1. Ag<sub>15</sub>ZnSiP<sub>15</sub>N<sub>32</sub> (space group I-4): r2SCANh E<sub>compound</sub> − E<sub>competing</sub> phases 121 meV/atom